crystal, system, method, remark, result
one H atom replacing one Si atom 5.3 Å under the Si-terminated (021) face of ZrSi2, "axes c < a < b, H sits at the side of the vacancy, whose formation is included", BEEF-vdW on rescaled rev-vdW-DF2 geometries, the same calculation in rev-vdW-DF2 missed its lab check on pure metals, "substitution energy (H taken from gaseous ½ H2, Si returned to solid Si) 2.26 eV"
one Hf atom replacing one Al atom 2.9 Å under the Al-terminated (100) face of NiAl, -, rev-vdW-DF2, this method missed its lab check on pure metals; the clean slab may be magnetic, "substitution energy (Hf taken from solid Hf, Al returned to solid Al) 0.61 eV"
Nb in place of one Mo atom 0.1 Å below the Mo/Si-terminated tetragonal MoSi2(110) surface, -, rev-vdW-DF2, this method missed its lab check on pure metals, "substitution energy (Nb taken from solid Nb, Mo returned to solid Mo) -0.12 eV; segregation energy (from the like site 4.6 Å deep, negative if this site is favored) -0.30 eV"